Simulation summary

[TASK on r²SCAN geometries] ZnO (P63mc) at a doping level of 1.2×10²¹ cm⁻³ (2.78% substitution of Zn by Mo), neutral dopants in a periodic supercell, lattice constants fixed at the undoped r2SCAN values, 3m site symmetry, without SOC (remark: not checked against measurements; dopant states pin the Fermi level, so the carrier count is an estimate): calculated average energy above Ev of the dopant-induced gap band in the majority-spin channel = 1.30 eV, calculated E_min − E_VBM for the majority-spin impurity band in the gap = 1.28 eV, calculated E_top − E_VBM of the majority-spin in-gap impurity band = 1.33 eV, majority-spin in-gap impurity band (IB) filling factor = 100 %, in-gap IB weight on Mo (majority spin, ↑) = 70 %, fraction of the majority-spin in-gap impurity band localized on the nearest neighbors of Mo = 19 %
[r²SCAN] GaN (space group P6_3mc) doped with 9.2×10²⁰ cm⁻³ of Ge replacing 2.08% of the N atoms, periodic charge-neutral doping, pristine r2SCAN lattice constants, SOC not included (remark: not checked against measurements; the valence band edge is ill-defined): calculated average energy above Ev of the dopant-induced gap band in the majority-spin channel = 0.67 eV, calculated E_min − E_VBM for the majority-spin impurity band in the gap = 0.55 eV, calculated E_top − E_VBM of the majority-spin in-gap impurity band = 0.73 eV, majority-spin in-gap impurity band (IB) filling factor = 100 %, in-gap IB weight on Ge (majority spin, ↑) = 28 %, fraction of the majority-spin in-gap impurity band localized on the nearest neighbors of Ge = 23 %
[HSE06 on r²SCAN geometries] nitrogen-doped 4H-SiC (P6_3mc) with [N_Si] = 7.6×10²⁰ cm⁻³ (1.56% of that sublattice), ordered array of neutral impurities on quasi-cubic (k) sites, 4 nearest-neighbor C, pure host's r2SCAN lattice, local symmetry C1h, spin-orbit coupling neglected (remark: not checked against measurements; another form is close in energy, and other methods may prefer it; the valence band edge is ill-defined): calculated average energy above Ev of the dopant-induced gap band in the majority-spin channel = 0.88 eV, calculated E_min − E_VBM for the majority-spin impurity band in the gap = 0.76 eV, calculated E_top − E_VBM of the majority-spin in-gap impurity band = 0.98 eV, majority-spin in-gap impurity band (IB) filling factor = 100 %, in-gap IB weight on N (majority spin, ↑) = 34 %, fraction of the majority-spin in-gap impurity band localized on the nearest neighbors of N = 32 %
[HSE06 on r²SCAN geometries] R3m InGaZnO4 with 11.1% of the Zn atoms replaced by W (1.4×10²¹ cm⁻³), ordered uncharged dopants of point symmetry m, crystal with separate gallium and zinc layers, r2SCAN-optimized lattice of the undoped material, spin-orbit effects ignored (remark: not checked against measurements): calculated average energy above Ev of the dopant-induced gap band in the majority-spin channel = 2.63 eV, calculated E_min − E_VBM for the majority-spin impurity band in the gap = 2.60 eV, calculated E_top − E_VBM of the majority-spin in-gap impurity band = 2.66 eV, majority-spin in-gap impurity band (IB) filling factor = 100 %, in-gap IB weight on W (majority spin, ↑) = 71 %, fraction of the majority-spin in-gap impurity band localized on the nearest neighbors of W = 17 %